- polar orthorhombic (Pca21) HfO$_2$, lattice-matched to the polar phase's (001) plane under +2% biaxial strain, in its own preferred orientation by energy: RPA@r2SCAN on r2SCAN+rVV10 geometries (remark: not checked against measurements) total energy relative to the ferroelectric orthorhombic (Pca2_1) film -13.4 meV per formula unit